DFT results

* single Pt adatom at a densely packed step edge of V(110): transition-state theory on RPBE with PBEsol's prefactor (remark: the same calculation in r2SCAN+rVV10 missed its lab check on barriers) per-path rate constant for hopping along the foot of the step at 25 °C 120000 s⁻¹, per-path rate constant for hopping along the foot of the step at 100 °C 3.4e+06 s⁻¹, per-path rate constant for hopping along the foot of the step at 250 °C 1.4e+08 s⁻¹, per-path rate constant for hopping along the foot of the step at 400 °C 1.1e+09 s⁻¹
* isolated Ni adatom at the B-type step (triangular microfacet) on Hf(0001): transition-state theory on PBEsol (remark: the same calculation in r2SCAN+rVV10 missed its lab check on barriers; only a scale, as the barrier is under 3 kT) per-path rate constant for hopping along the foot of the step at 250 °C 1.8e+11 s⁻¹, per-path rate constant for hopping along the foot of the step at 400 °C 3e+11 s⁻¹
* isolated Mg adatom on Au(111) at an A step (square microfacet): transition-state theory on r2SCAN+rVV10 (remark: this method missed its lab check on barriers; the adatom is metastable, as it's lower once it enters or rearranges the surface) per-path rate constant for hopping along the foot of the step at 25 °C 390000 s⁻¹, per-path rate constant for hopping along the foot of the step at 100 °C 1.1e+07 s⁻¹, per-path rate constant for hopping along the foot of the step at 250 °C 4.7e+08 s⁻¹, per-path rate constant for hopping along the foot of the step at 400 °C 3.8e+09 s⁻¹
* isolated Ti adatom on Ir(111) at an A step (square microfacet): transition-state theory on PBEsol with r2SCAN+rVV10's prefactor (remark: the same calculation in r2SCAN+rVV10 missed its lab check on barriers) per-path rate constant for hopping along the foot of the step at 25 °C 2.5 s⁻¹, per-path rate constant for hopping along the foot of the step at 100 °C 720 s⁻¹, per-path rate constant for hopping along the foot of the step at 250 °C 470000 s⁻¹, per-path rate constant for hopping along the foot of the step at 400 °C 1.7e+07 s⁻¹